Calculated properties

At the derived from HSE06, and from the study of doping limits (r2SCAN, against HSE06's band edges) level, Ga2Te5 (I4/m) shows a span between the two doping limits of 1.12 eV.